DFT results

compound, space group, system, functional, remark, result
Zr3Fe2Ir, "P4/mmm, #123", "(110) slab, 4.5 Å film", PBEsol+DMFT, -, maximum dynamically screened moment of a d shell in the paramagnetic state 0.924 Bohr magnetons; maximum short-time (τ = 0) d-shell moment 1.970 Bohr magnetons; quasiparticle mass enhancement 1.719
KBaHgSb, "F-43m, #216", "(110) slab, 11.6 Å film", HSE06, -, theoretical band gap Eg 1.17 eV
Hf15Te10Br2, "Cm, #8", close pair, r2SCAN+rVV10, -, average DOS within approximately ±0.4 eV of the Fermi level 0.487 states/eV per atom
TiSn2S6, -, "vanadium dopant on a Sn site in a sheet, 12.5% V", N12-SX, -, VBM depth below vacuum 7.22 eV
Pb2Sn2SeTe3, "P1, #1", "Cl dopant on a Se site, 1 in 4", PBEsol, -, "a 4.447 Å; lattice constant b 7.656 Å; unit-cell edge length c 7.752 Å; doped-site bond distance d_avg, averaged over the 6 nearest neighbours 3.171 Å; change in average atomic volume 0.523 %"
Hf5Fe4Pd, "P4/mmm, #123", "(110) slab, 8.7 Å film", PBEsol, -, average nearest-neighbor distance ⟨dNN⟩ 2.605 Å; slab thickness between the outermost nuclei 6.628 Å; min. internuclear distance 2.464 Å
cotunnite-type manganese difluoride, -, "(010) slab, 10.5 Å film", N12, not the ground state, VBM depth below vacuum 5.59 eV
Y2SbTe, "P4/mmm, #123", "(110) slab, 9.2 Å film", LDA, doubtful, average DOS within approximately ±0.2 eV of the Fermi level 0.385 states/eV per atom
Y3UBi4, "Pm-3m, #221", -, r2SCAN, -, bulk modulus 57 GPa
Zr3Co2PdAl3, "P31m, #157", "neutral Al-on-Co antisite defect, 27-atom cell", r2SCAN, -, average outward relaxation of the first-neighbor shell around the defect 0.097 Å; maximum atomic displacement in the host lattice 0.149 Å
MoRuCoSi3, "R3m, #160", "Al dopant on a Si site (next to 4 Co and 6 Si), 1 in 18", BEEF-vdW, -, average DOS within approximately ±0.4 eV of the Fermi level 0.391 states/eV per atom
Tl8S2TeSe, "P-1, #2", -, HSE06, doubtful: it relaxed to a cell whose proportions differ from the given one's by over 8%, ΔHf -0.36 eV/atom